Simulation summary

Sn3S2Se4 (space group Cm) (biaxially strained by +1.5% in the (001) plane, cell otherwise fixed) was studied in DD-r2SCANH, where its theoretical Eg (direct) equals 1.761 eV.
Within DFT-HSE06, VPd2Ni (space group P4/mmm) is found to have a formation energy of -0.08 eV atom⁻¹.
Ba3OS2 (space group P-3m1) was studied in mBEEF, where its electron effective mass equals 0.50 m0.
I8Br3Cl (space group P1) was studied in rVV10, where its mean Cl–neighbor distance (2 nearest neighbors) equals 2.687 Å.
ordered Mg0.4Zn0.6Te (space group I-4m2) (ε_[110] = -0.75%, uniaxial) was studied in MACE-MPA-0 (machine-learned potential), where its strain energy equals 0.148 meV atom⁻¹ and its uniaxial stress (tension positive) equals -0.197 GPa.
Within r2SCAN+D3(BJ), La2OTeS (space group Ima2) is found to have a theoretical VBM–CBM gap of 1.14 eV.
Within HSEsol, Nb6VZn (space group I4/mmm) is found to have a theoretical VBM–CBM gap of 0.00 eV.
Ba2Mn2Ni2Sb3As (space group C2) was studied in DFT-HSE06 (remark: doubtful), where its formation energy equals -0.68 eV atom⁻¹.
Within DFT-r2SCAN, Li2NaTaS4 (space group P-42m) (biaxially strained by +4.5% in the (001) plane, cell otherwise fixed) is found to have a theoretical Eg (direct) of 3.733 eV.
HfMoSe2Te2 (space group P-6m2) (at the lattice parameters of TiMoSe2Te2) was studied in rVV10 (remark: without LO-TO splitting), where its highest Γ-point phonon frequency equals 306 cm^-1.
Sc2Pd3Sn2 (space group R3m) was studied in DFT-PBEsol, where its lowest zone-center optical phonon frequency (negative if imaginary) equals 68.89 cm^-1, its phonon contribution to the basal-plane electrical resistivity at 300 K equals 61.59 μΩ-cm, its phonon-limited electrical resistivity ρc at 300 K equals 69.79 μΩ-cm, its total EPC strength λ equals 0.648 and its mean free path of electrons at 300 K equals 2.759 nm.
GaP (space group Pa-3) was studied in DFT-r2SCAN, where its calculated density equals 4.468 g/cm³, its nearest-neighbor distance averaged over all atoms equals 2.316 Å, its unit-cell parameter a equals 6.690 Å and its average nearest-neighbor distance at the 4-coordinate P site equals 2.390 Å. When GaP (zinc blende, F-43m) is measured, the density is 4.138 g/cm³.
Within OFR2, HfTi2Ru3 (space group P4/mmm) is found to have a theoretical VBM–CBM gap of 0.00 eV.
NiCuIn4 (space group P4/mmm) was studied in DFT-PBEsol, where its density of states within about 0.2 eV of the Fermi energy equals 0.352 states/eV per atom, its Drude ħω_p (rms average over x, y and z) equals 7.441 eV, its ωp (basal plane) equals 7.568 eV, its Drude plasma energy ħω_p along the c axis equals 7.178 eV, its ρ0λ averaged over transport directions equals 9.887 10⁻¹⁶ Ω m² and its in-plane ρ0 × λ (⊥ c) equals 9.549 10⁻¹⁶ Ω m².
Within DFT-PBEsol, Pb4CdS3Se2 (space group I4mm) is found to have a second-order elastic constant C44 of 12.49 GPa, a νH of 0.299, an aggregate compressional wave velocity VP of 3.439 km/s, a speed of sound (shear waves, polycrystal) of 1.841 km/s and an elastic-constant Debye temperature TD of 207.5 K.
Ti6RuAlC4 (space group P-6m2) was studied in LAK (remark: doubtful: it includes the strain energy of another functional's geometry), where its formation energy equals -0.80 eV atom⁻¹.
Within DFT-PBEsol, Cs2KMoBrF5 (space group I4mm) is found to have a volume per atom of 23.3 Å³ per atom.
Within DFT-HSE06, Rb2Au6SiGe (space group R3m) is found to have a theoretical VBM–CBM gap of 0.29 eV.
BaCdAl (space group I4/mmm) (at the lattice parameters of BaMgAl) was studied in DFT-HSE06, where its theoretical VBM–CBM gap equals 0.00 eV.
YAu2 (space group I4/mmm) was studied in DFT-PBEsol, where its volume per atom equals 20.2 Å³ per atom.
NbHfB2 (space group Amm2) (at the lattice parameters of NbWB2) was studied in DFT-PBEsol, where its electrical resistivity at 300 K equals 9.8 μΩ-cm.
Within DFT-PBEsol, CaPdN (space group P42/mmc) (remark: doubtful: two programs disagree under PBEsol) is found to have a Drude plasma energy ħω_p along the c axis of 1.163 eV and a ρ × λ parallel to the c axis of 247.1 10⁻¹⁶ Ω m².
Nb3C2 (space group R3m) was studied in DFT-r2SCAN, where its formation energy equals -0.59 eV atom⁻¹.
Pb4Zn2SeTe5 (space group P3m1) was studied in PET-OMat-S (machine-learned potential), where its volume per atom equals 32.0 Å³ per atom.
Hf5AlC2 (space group P-6m2) was studied in DFT-PBEsol (remark: without LO-TO splitting), where its highest Γ-point phonon frequency equals 593 cm^-1.
Ta2Si (space group P-3m1) ((10-10) biaxial strain, ε = -2%) was studied in DFT-HSE06, where its density of states within about 0.2 eV of the Fermi energy equals 0.277 states/eV per atom, its average vF equals 5.642 10⁵ m/s, its strain energy equals 5.225 meV atom⁻¹ and its average of the two in-plane principal stresses (tension taken as positive) equals -2.932 GPa.
Within DFT-PBEsol, CsSnTeS2 (space group P1) is found to have a volume per atom of 35.4 Å³ per atom.
Within optB86b-vdW, Hf2Pb (space group Cmcm) (at the lattice parameters of Ti2Pb) is found to have a density of states within about 0.2 eV of the Fermi energy of 0.681 states/eV per atom.
ordered Sr0.5Ca0.5O2 (space group C2) ((001) biaxial strain, ε = +3%) was studied in r2SCAN-L, where its strain energy equals 9.597 meV atom⁻¹ and its average of the two in-plane principal stresses (tension taken as positive) equals 3.988 GPa.
Ba2SiSe5 (space group Cm) was studied in DFT-PBEsol (remark: doubtful), where its orientationally averaged electronic relative permittivity εr,∞ equals 6.733 and its directionally averaged long-wavelength refractive index equals 2.595.
Al6AsSb5 (space group P3m1) was studied in TASK, where its harmonic average of the effective mass of holes over crystal directions equals 0.257 m0.
Within DFT-PBEsol, AuCd-type NbPt is found to have a formation energy of -0.67 eV atom⁻¹.